DFT results

At the HSE06 hybrid DFT level, RbBaPS4 [Pnma, no. 62] shows a computed Eg (direct) of 3.29 eV.
According to r2SCAN meta-GGA, the calcium mercury oxide CaHgO2 [R-3m, no. 166] has a bulk modulus B0 of 77 GPa.
According to r2SCAN meta-GGA, PtAg5 [C2/m] has a cell volume per atom of 16.8 Å^3/atom.
According to r2SCAN meta-GGA, the dysprosium hafnium nitride Dy5Hf3N8 [R-3m, no. 166] has a crystal density of 11.46 g/cm3, an energy above the lowest-energy combination of other phases of 6 meV atom⁻¹ and a N(EF) of 0.20 per eV per atom.
According to r²SCAN+U, Mn15SnO4F24 [Cm, no. 8] has a cell volume per atom of 12.3 Å^3/atom.
At the DD-r²SCANH with spin-orbit coupling level, Sn6SiO8 [F-43m, no. 216] shows a smallest vertical gap relative to the band gap Eg, both from DD-r2SCANH of 0.34 eV.
At the r2SCAN meta-GGA level, intermetallic La3Mg2Pd3In [Amm2, no. 38] shows a bulk modulus B0 of 68 GPa.
According to r2SCAN meta-GGA, the cobalt oxide Co5O8 [C2/m, no. 12] (remark: the magnetic order is undecided) has a largest site-resolved magnetic moment of 2.63 Bohr magnetons, a magnetisation μ0M of 0.00 T, a magnitude of the spin polarization at the Fermi level of 0.00 % and a magnetic energy difference ΔE = E_other − EFM (lowest-energy other order) of -9 meV per magnetic atom.
At the r2SCAN meta-GGA level, Zr2Co2Ga [P4/mbm] shows a modulus of elasticity in shear of 56 GPa and an E of 147 GPa.
According to RPBE, the (001) surface of ZrTiB2 [Amm2] has a RPBE ΔE_ads(*N) of -2.54 eV.
At the r2SCAN meta-GGA level, a (010) slab of Ba5Ru2O9(O2) [C2/c, no. 15] shows a γ_surf of 0.80 J/m².
At the r2SCAN meta-GGA level, the calcium manganese oxide Ca4Mn2O7 [Cmce, no. 64] shows a crystal density of 3.96 g/cm3, an energy above the lowest-energy combination of other phases of 11 meV atom⁻¹ and an atomization energy per atom of 5.49 eV per atom.